Formula & Space group & System & Functional & Remark & CQ(¹¹⁵In) [MHz] & Electric field gradient asymmetry parameter & Site spin magnetisation (Voronoi-cell integration) [electrons] & Integrated s spin density inside the atomic PAW sphere [electrons] & p contribution to the site's PAW-sphere spin magnetisation [electrons] & Nd↑ − Nd↓ in the atom's PAW sphere [electrons] \\
\hline
bixbyite diindium trioxide & Ia-3, #206 & Zr atom occupying an In lattice site neighboring a vacancy on the In sublattice, charge -1, spin 1/2, on the In site with 6 O at a mean 2.18 Å and the In site with 6 O at a mean 2.19 Å, about C1 symmetry, nucleus: In with 6 O at 2.12 to 2.22 Å, 2.16 Å from the atom with the most spin & HSE06 & this charge is never the stable one & -104 & 0.64 & -0.006 & -0.005 & -0.007 & 0.001 \\